Computed values

## C6H4BrNO (No. 14)
HSE06 hybrid DFT results
calculated bandgap: 4.08 eV

## RbKTiCl6 (No. 149)
HSE06 hybrid DFT results
calculated bandgap: 3.68 eV

## PbCu4(SeO3)4Br2 (No. 15)
HSE06 hybrid DFT results
calculated bandgap: 2.61 eV

## Li2Cr2O7·2H2O (C2/c)
HSE06 hybrid DFT results
calculated bandgap: 4.10 eV